Formula, Space group, System, Functional, Result
intermetallic FeCo₃Pd₃, Cm, -, PET-OMat-S (machine-learned potential), volume per atom 13.1 Å³ per atom
Hg₂Zn₃S₄Te, R3m, -, DFT-HSE06, computed band gap 0.00 eV
CdAs2S4, R-3m, -, SCAN0, computed band gap 2.16 eV
Ir2Rh4Al3Ga3, Pmmm, "+2.4% uniaxial strain along [100], other dimensions held", DFT-PBEsol, strain energy per atom 6.650 meV/atom; uniaxial normal stress (compression negative) 6.117 GPa